DFT results

1. Ta9Sn2Pb in No. 12, -2.4% biaxial strain parallel to (100): vdW-DF-cx computed band gap 0.00 eV
2. Li2SiSSe2 in No. 44: MS0 formation energy -0.96 eV per atom
3. V5Co in No. 10: PBEsol density of states within about 0.4 eV of the Fermi level 1.107 states/eV per atom
4. B4PAsSb2 in No. 121, -1.5% biaxial strain parallel to (001): HSE12 computed band gap 1.39 eV